Simulation summary

DFT (r2SCAN) run on Fe₂Ru₉Cu in P4/mmm, no. 123, -0.75% equibiaxial strain in (001) (remark: doubtful) finished: near-Fermi-level density of states (DOS, window half-width ≈ 0.4 eV) = 0.999 states/eV per atom, near-EF spin polarization = -4.75 %, highest spin moment of any atom = 2.652 Bohr magnetons, strain-induced change in total energy = 2.034 meV/atom, avg. in-plane stress (+ = tension) = -2.973 GPa